yttrium aluminum garnet (YAG), As$_\text{Y}$ defect, each chemical potential set to the energy per atom of the pure element; rev-vdW-DF2 with HSE06 band edges (remark: not checked against measurements); defect formation energy at mid-gap: 7.86 eV; favored charge state for the Fermi level at the gap center: 0.00 e
2H-tungsten diselenide, Cu$_\text{W}$ defect, each chemical potential set to the energy per atom of the pure element; r2SCAN+rVV10 with HSE06 band edges (remark: not checked against measurements); defect formation energy at mid-gap: 4.45 eV; favored charge state for the Fermi level at the gap center: -1 e
As2Se3 (C2/m), Zr on As's site, on the 4i site with 6 Se neighbours at a mean 2.68 Å, with the pure elements as reservoirs; rev-vdW-DF2 with HSE06 band edges (remark: not checked against measurements); defect formation energy at mid-gap: -3.36 eV; favored charge state for the Fermi level at the gap center: 1 e
ZB indium arsenide, Ar$_\text{i}$ defect, each chemical potential set to the energy per atom of the pure element; rev-vdW-DF2 with HSE06 band edges (remark: a lower state may be missing; not checked against measurements); defect formation energy at mid-gap: 2.98 eV; favored charge state for the Fermi level at the gap center: 0.00 e
zinc-blende ZnSe, Cr$_\text{i}$ defect, each chemical potential set to the energy per atom of the pure element; r2SCAN with HSE06 band edges (remark: a lower state may be missing; not checked against measurements); defect formation energy at mid-gap: 1.69 eV; favored charge state for the Fermi level at the gap center: 1 e
tetragonal GeSi$_3$ (P$\bar{4}$m2, No. 115), Rh$_\text{Si}$ defect, ordered alloy, 1c site coordinated by 4 Si (mean distance 2.36 Å), elemental reservoirs; r2SCAN with HSE06 band edges (remark: not checked against measurements); defect formation energy at mid-gap: 0.41 eV; favored charge state for the Fermi level at the gap center: 1 e
cubic yttrium oxide (Ia$\bar{3}$, No. 206), Cu$_\text{i}$ defect, each chemical potential set to the energy per atom of the pure element; rev-vdW-DF2 with HSE06 band edges (remark: a lower state may be missing; not checked against measurements); defect formation energy at mid-gap: 2.27 eV; favored charge state for the Fermi level at the gap center: 1 e
molybdenite (molybdenum disulfide) (P6$_3$/mmc, No. 194), Cr$_\text{i}$ defect, each chemical potential set to the energy per atom of the pure element; rev-vdW-DF2 with HSE06 band edges (remark: a lower state may be missing; not checked against measurements); defect formation energy at mid-gap: 1.69 eV; favored charge state for the Fermi level at the gap center: 1 e
α-gallium oxide, Sn$_\text{Ga}$ defect, each chemical potential set to the energy per atom of the pure element; r2SCAN with HSE06 band edges (remark: not checked against measurements); defect formation energy at mid-gap: 0.44 eV; favored charge state for the Fermi level at the gap center: 1 e
cubic strontium titanate (Pm$\bar{3}$m, No. 221), Pb$_\text{Sr}$ defect, each chemical potential set to the energy per atom of the pure element; r2SCAN with HSE06 band edges (remark: not checked against measurements); defect formation energy at mid-gap: 4.66 eV; favored charge state for the Fermi level at the gap center: 0.00 e
monoclinic Al$_7$BN$_8$ (Cm, No. 8), H$_\text{i}$ defect, ordered structure, atoms exchanged with the bulk elements; HSE06 (remark: a lower state may be missing; not checked against measurements); defect formation energy at mid-gap: -0.19 eV; favored charge state for the Fermi level at the gap center: 1 e; ΔE$_f$(q = +1) with the Fermi energy at the VBM: -2.71 eV; ΔE$_f$(q = -1) with the Fermi energy at the VBM: 4.22 eV
ZrO2 (Pca21), Ag on Zr's site, with the pure elements as reservoirs; HSE06 (remark: a hybrid suits this metal reservoir poorly; not checked against measurements); defect formation energy at mid-gap: 10.84 eV; favored charge state for the Fermi level at the gap center: -3 e; ΔE$_f$(q = +1) with the Fermi energy at the VBM: 13.02 eV; ΔE$_f$(q = 0) with the Fermi energy at the VBM: 13.63 eV; ΔE$_f$(q = -1) with the Fermi energy at the VBM: 14.73 eV; ΔE$_f$(q = -2) with the Fermi energy at the VBM: 16.46 eV
alpha-quartz silica, Ir$_\text{Si}$ defect, each chemical potential set to the energy per atom of the pure element; rev-vdW-DF2 with HSE06 band edges (remark: not converged with the cell's size; not checked against measurements); defect formation energy at mid-gap: 9.93 eV; favored charge state for the Fermi level at the gap center: 0.00 e
γ-indium monoselenide (R3m, No. 160), Mg$_\text{i}$ defect, each chemical potential set to the energy per atom of the pure element; r2SCAN+rVV10 with HSE06 band edges (remark: a lower state may be missing; not checked against measurements); defect formation energy at mid-gap: -0.67 eV; favored charge state for the Fermi level at the gap center: 2 e
wurtzite beryllium oxide (P6$_3$mc, No. 186), Zn$_\text{i}$ defect, each chemical potential set to the energy per atom of the pure element; rev-vdW-DF2 with HSE06 band edges (remark: a lower state may be missing; the guest may have taken a host atom's site; not checked against measurements); defect formation energy at mid-gap: 8.87 eV; favored charge state for the Fermi level at the gap center: 2 e
rhombohedral indium gallium zinc oxide (R3m, No. 160), La$_\text{Ga}$ defect, each chemical potential set to the energy per atom of the pure element; HSE06 (remark: a hybrid suits this metal reservoir poorly; not checked against measurements); defect formation energy at mid-gap: -1.78 eV; favored charge state for the Fermi level at the gap center: 0.00 e; ΔE$_f$(q = +1) with the Fermi energy at the VBM: -2.07 eV; ΔE$_f$(q = 0) with the Fermi energy at the VBM: -1.78 eV
zincite (zinc oxide), Li$_\text{i}$ defect, each chemical potential set to the energy per atom of the pure element; rev-vdW-DF2 with HSE06 band edges (remark: a lower state may be missing; not checked against measurements); defect formation energy at mid-gap: -1.65 eV; favored charge state for the Fermi level at the gap center: 1 e
rhombohedral antimony telluride, Zn$_\text{i}$ defect, each chemical potential set to the energy per atom of the pure element; rev-vdW-DF2 with HSE06 band edges (remark: an unsure finite-size correction; a lower state may be missing; not checked against measurements); defect formation energy at mid-gap: 0.62 eV; favored charge state for the Fermi level at the gap center: 2 e
zinc-blende GeSi, Cr$_\text{i}$ defect, each chemical potential set to the energy per atom of the pure element; rev-vdW-DF2 with HSE06 band edges (remark: a lower state may be missing; not checked against measurements); defect formation energy at mid-gap: 2.39 eV; favored charge state for the Fermi level at the gap center: 1 e
wurtzite GaN (P63mc), interstitial W, with the pure elements as reservoirs; rev-vdW-DF2 with HSE06 band edges (remark: a lower state may be missing; not checked against measurements); defect formation energy at mid-gap: 8.53 eV; favored charge state for the Fermi level at the gap center: 2 e
GaAl7N8 (Cm), Ti on Al's site, an ordered alloy, on the 4b site with 4 N neighbours at a mean 1.89 Å, with the pure elements as reservoirs; HSE06 (remark: a hybrid suits this metal reservoir poorly; not checked against measurements); defect formation energy at mid-gap: 0.26 eV; favored charge state for the Fermi level at the gap center: 1 e; ΔE$_f$(q = +1) with the Fermi energy at the VBM: -2.36 eV; ΔE$_f$(q = 0) with the Fermi energy at the VBM: 1.15 eV; ΔE$_f$(q = -1) with the Fermi energy at the VBM: 6.03 eV
cassiterite (tin dioxide), Rh$_\text{Sn}$ defect, each chemical potential set to the energy per atom of the pure element; r2SCAN with HSE06 band edges (remark: not checked against measurements); defect formation energy at mid-gap: 3.41 eV; favored charge state for the Fermi level at the gap center: 0.00 e
zinc-blende boron phosphide (F$\bar{4}$3m, No. 216), As$_\text{i}$ defect, each chemical potential set to the energy per atom of the pure element; rev-vdW-DF2 with HSE06 band edges (remark: a lower state may be missing; not converged with the cell's size; not checked against measurements); defect formation energy at mid-gap: 9.09 eV; favored charge state for the Fermi level at the gap center: 0.00 e
α-silicon nitride (P31c, No. 159), Cd$_\text{Si}$ defect, 6c site, 4 nitrogen neighbours, average distance 1.73 Å, chemical potentials fixed at the pure-element values; r2SCAN with HSE06 band edges (remark: not converged with the cell's size; not checked against measurements); defect formation energy at mid-gap: 5.74 eV; favored charge state for the Fermi level at the gap center: -2 e